According to MACE-MPA-0 (machine-learned potential), AuGaO<sub>2</sub> (space group P6<sub>3</sub>/mmc) has a wavenumber of the lowest-lying optical phonon at the Brillouin zone centre (negative if imaginary) of 50.57 cm⁻¹.
According to r2SCAN+D3(BJ), Na2YScS4 (space group P2/m) (remark: doubtful) has an electron band mass of 0.68 m_0.
According to DFT (PBEsol), Li4AuNI2 (space group Immm) has a wavenumber of the lowest-lying optical phonon at the Brillouin zone centre (negative if imaginary) of -136.0 cm⁻¹.
At the PBEsol0 level, GeSiC2 (space group R3m) (+3.6% shear strain between [1-100] and [0001]) shows a theoretical minimum direct band gap of 3.091 eV.
According to DFT (PBEsol), Ga3AlP4 (space group P-4m2) (-1.5% biaxial strain in the (001) plane) has a strain energy of 4.294 meV per atom and a mean biaxial stress (tension positive) of -2.167 GPa.
At the r2SCAN+D3(BJ)-ATM level, Pd<sub>2</sub>In (space group R3m) shows a density of states N(E) averaged over approximately E<sub>F</sub> ± 0.2 eV of 0.460 states/eV per atom, a direction-averaged ω<sub>p</sub> of 6.155 eV, an in-plane Drude plasma frequency of 6.204 eV, a c-axis Drude plasma frequency of 6.054 eV, a ρ × λ (directional average) of 10.30 10⁻¹⁶ Ω m² and a bulk resistivity × MFP, basal plane of 9.617 10⁻¹⁶ Ω m².
According to MS1, AlSb (space group Pa-3) has a theoretical E<sub>g</sub> of 0.39 eV. As measured, AlSb (phase not stated) has a band gap of 1.6 eV (indirect, approximate absorption edge, optical absorption).
According to PBEsol+DMFT, Co<sub>2</sub>Fe<sub>3</sub> (space group C2/m) (-1.2% biaxial strain in the (001) plane) has a maximum long-time d-shell magnetic moment in the paramagnetic phase of 2.077 μ_B and an instantaneous d-shell moment (maximum over sites) of 2.502 μ_B.
At the r2SCAN+D3(BJ) level, KNaAu<sub>2</sub>Se<sub>2</sub> (space group Amm2) shows an electron band mass of 0.42 m_0.
According to SevenNet-l3i5 (machine-learned potential), TaHfC (space group P-1) has a volume of 15.2 Å³/atom.
At the r2SCAN meta-GGA level, SnSiGe2 (space group P3m1) (at 3 GPa) shows a volume of 23.9 Å³/atom.
According to HSE12s, ZrTi2SnS8 (space group P2/m) (+1.5% biaxial strain in the (001) plane) has a theoretical minimum direct band gap of 1.255 eV.